LDA predicts that the magnesium cobalt arsenide Mg₂Co₃As [No. 166] has a density of states within about 0.2 eV of the Fermi level of 1.081 states/eV per atom, a spin polarisation near the Fermi level of -56.35 % and a largest spin moment on one atom of 0.647 μB.
MS-B86bl gives Ta₄InC₂P [No. 187] a density of states within about 0.2 eV of the Fermi level of 0.373 states/eV per atom.
PBEsol predicts that PtRh2Zn [Cmmm] has a density of states within about 0.2 eV of the Fermi level of 0.897 states/eV per atom and a mean Fermi velocity of 4.367 10⁵ m/s.
rMS-RPBEl gives Sc3Cu2Zn [P4/mmm] (-0.5% uniaxial strain along [110]) a density of states within about 0.2 eV of the Fermi level of 0.661 states/eV per atom, an energy relative to the unstrained cell of 0.267 meV/atom and a uniaxial stress, positive in tension of -0.600 GPa.
WC predicts that intermetallic VPt [No. 221] (on the lattice of VRu) (remark: doubtful) has a density of states within about 0.2 eV of the Fermi level of 1.699 states/eV per atom, a mean Fermi velocity of 3.402 10⁵ m/s and a spin polarisation near the Fermi level of 26.27 %.
N12 predicts that Ti3TaO [Pm-3m] has a density of states within about 0.2 eV of the Fermi level of 0.841 states/eV per atom, a shear modulus (Hill average) of 59.07 GPa, a Young's modulus (Hill average) of 159.5 GPa, an elastic constant C11 of 223.5 GPa, an elastic constant C12 of 154.6 GPa and an elastic constant C44 of 84.74 GPa.
WC gives D03 Fe₃Al (-1% biaxial strain in the (001) plane) a density of states within about 0.2 eV of the Fermi level of 0.982 states/eV per atom, a mean Fermi velocity of 2.467 10⁵ m/s, a spin polarisation near the Fermi level of -51.83 % and a largest spin moment on one atom of 2.424 μB. In experiments on unstrained Fe3Al (Fm-3m), the ordered moment is 2.2 μB (for Fe, Fe_I site with eight Fe neighbours, ordered compound).
SG4 predicts that TaSi2 [Cmcm] has a density of states within about 0.2 eV of the Fermi level of 0.430 states/eV per atom.
BLYP gives intermetallic Ta₅Mo [No. 123] a density of states within about 0.2 eV of the Fermi level of 1.235 states/eV per atom.
HSEsol+SOC predicts that intermetallic ScZrNi₂ [No. 38] has a density of states within about 0.2 eV of the Fermi level of 0.515 states/eV per atom and a mean Fermi velocity of 4.092 10⁵ m/s.
HISS gives TiSeTe [No. 164] a density of states within about 0.2 eV of the Fermi level of 0.251 states/eV per atom.
r²SCAN gives CuSiAsSe [No. 160] a density of states within about 0.2 eV of the Fermi level of 0.067 states/eV per atom.
HSE06 predicts that intermetallic Ru₂Ni [No. 139] (on the lattice of Ru2Pt) has a density of states within about 0.2 eV of the Fermi level of 0.893 states/eV per atom and a mean Fermi velocity of 4.821 10⁵ m/s.
WC predicts that BaCaMg [I4mm] (remark: doubtful: it relaxed to a cell whose proportions differ from the given one's by over 8%) has a density of states within about 0.2 eV of the Fermi level of 0.898 states/eV per atom, a mean Fermi velocity of 3.721 10⁵ m/s, a shear modulus (Hill average) of 11.21 GPa, a Young's modulus (Hill average) of 28.62 GPa, an elastic constant C11 of 29.81 GPa and an elastic constant C12 of 15.55 GPa.
mTASK gives intermetallic BaLaAu₂Sn₂ [No. 164] a density of states within about 0.2 eV of the Fermi level of 0.570 states/eV per atom.
HSE12 predicts that IrCu7 [P4/mmm] has a density of states within about 0.2 eV of the Fermi level of 0.247 states/eV per atom.